First-principles data

According to r2SCAN, Ca1 O7 Ti2 Zr1 [No. 5] (remark: doubtful) has a conduction-band effective mass of 2.70 m₀.

According to r2SCAN, Li2SiSSe2 [Imm2] has a conduction-band effective mass of 0.44 m₀.

At the PBEsol level, zinc-blende CdTe [No. 216] shows a conduction-band effective mass of 0.05 m₀. In the lab, it shows an electron mass of 0.11 m_e (density-of-states).

According to r2SCAN, Mg2Cd2ZnTe5 [Imm2] has a conduction-band effective mass of 0.15 m₀.